{"formula": "ZrNi2Rh", "sg": "P4/mmm, #123", "case": "(111)-oriented surface", "xc": "r2SCAN meta-GGA", "surface energy γ [J m-2]": 2.23}